DFT results

alpha-Al$_{2}$O$_{3}$ (R-3c, #167), Se at the O position (SeO), charge +1, spin 1/2, about C2 symmetry, nucleus: O with 4 Al at 1.89 to 2.05 Å, 2.72 Å from the atom with the most spin, mean of 2 alike | DFT-HSE06 (remark: this charge is never the stable one) | site-projected net spin of p character (PAW sphere) 0.065 electrons
monoclinic HfO$_{2}$, Sc at the Hf position neighboring Si at the Hf position (ScHf–SiHf), charge -2, spin 1/2, about C1 symmetry, nucleus: O with 1 Si at 1.68 Å, 1 Hf at 2.09 Å and 1 Sc at 2.15 Å, 1.68 Å from the atom with the most spin | DFT-HSE06 | site-projected net spin of p character (PAW sphere) 0.037 electrons
α-quartz SiO$_{2}$ (P3$_{2}$21, #154), Ge at the Si position neighboring Zr at the Si position (GeSi–ZrSi), charge -1, spin 1/2, about C1 symmetry, nucleus: O with 1 Si at 1.61 Å, 1 Ge at 1.95 Å and 1 Zr at 2.57 Å, 1.95 Å from the atom with the most spin | DFT-HSE06 (remark: a lower, rearranged state exists) | site-projected net spin of p character (PAW sphere) 0.118 electrons
monoclinic Ga$_{2}$O$_{3}$, Mg at the Ga position neighboring Zn at the Ga position (MgGa–ZnGa), charge 0, spin 1, on the Ga site with 4 O at a mean 1.84 Å and the Ga site with 6 O at a mean 2.00 Å, about C1 symmetry, nucleus: O with 3 Ga at 1.86 to 2.00 Å, 2.49 Å from the atom with the most spin | DFT-HSE06 (remark: the ground state is unsure) | site-projected net spin of p character (PAW sphere) 0.123 electrons
BN (F-43m, #216), C at the N position neighboring Mg at the B position (CN–MgB), charge +1, spin 1/2, about C1 symmetry, nucleus: N with 3 B at 1.50 to 1.52 Å and 1 Mg at 1.86 Å, 2.91 Å from the atom with the most spin | DFT-HSE06 (remark: probably depends on the cell's size) | site-projected net spin of p character (PAW sphere) 0.049 electrons
α-GaN, Al at the Ga position neighboring Li at the Ga position (AlGa–LiGa), charge -1, spin 1/2, about C1 symmetry, nucleus: N with 3 Ga at 1.94 Å, with the most spin | DFT-HSE06 | site-projected net spin of p character (PAW sphere) 0.519 electrons
monoclinic ZrO$_{2}$, Ga at the Zr position neighboring Ti at the Zr position (GaZr–TiZr), charge 0, spin 1/2, about C1 symmetry, nucleus: O with 1 Ga at 1.99 Å and 3 Zr at 2.22 to 2.40 Å, 2.59 Å from the atom with the most spin | DFT-HSE06 (remark: a lower, rearranged state exists) | site-projected net spin of p character (PAW sphere) 0.046 electrons
zircon (ZrSiO$_{4}$), F at the O position neighboring La at the Zr position (FO–LaZr), charge +1, spin 1/2, about C1 symmetry, nucleus: O with 1 Si at 1.60 Å, 1 Zr at 2.14 Å and 1 La at 2.45 Å, 2.43 Å from the atom with the most spin | DFT-HSE06 (remark: the defect's images may have set the spin's place) | site-projected net spin of p character (PAW sphere) 0.072 electrons